Calculated properties

Compound  Case  Method  Remark  Result
4-layer stack of InSe in AbbA BccB AbbA BccB stacking  stacking sequence read from the bottom up, capital letters denote anions  optB86b-vdW  not checked against measurements  interlayer distance between the facing atomic planes of layers 1 and 2 from the bottom 3.012 angstrom; interlayer distance between the facing atomic planes of layers 2 and 3 from the bottom 3.009 angstrom; interlayer distance between the facing atomic planes of layers 3 and 4 from the bottom 3.013 angstrom
5-layer stack of MoS2 in AbA BcB CbC AcA CaC stacking  stacking sequence read from the bottom up, capital letters denote anions  optB86b-vdW  not checked against measurements  interlayer distance between the facing atomic planes of layers 1 and 2 from the bottom 3.038 angstrom; interlayer distance between the facing atomic planes of layers 2 and 3 from the bottom 3.058 angstrom; interlayer distance between the facing atomic planes of layers 3 and 4 from the bottom 3.038 angstrom; interlayer distance between the facing atomic planes of layers 4 and 5 from the bottom 3.060 angstrom